DFT results

With rVV10, we obtain for PtS2Cl2 (space group C2/m) (+2.4% uniaxial strain along [010]) an average volume per atom of 21.5 Å^3/atom.